DFT results

PBEsol on HSE06 geometries gives Al replacing Y in C-type O3Y2 (charge +2, spin 1, on the Y site with 6 O at a mean 2.28 Å, about C2 symmetry, nucleus: Y with 6 O at 2.22 to 2.43 Å, 2.24 Å from the atom with the most spin, mean of 2 alike) (remark: the isotropic part lacks core polarization) an isotropic ⁸⁹Y hyperfine coupling a of 3.70 MHz and an axial ⁸⁹Y hyperfine coupling b (A∥ = a + 2b) of 0.09 MHz.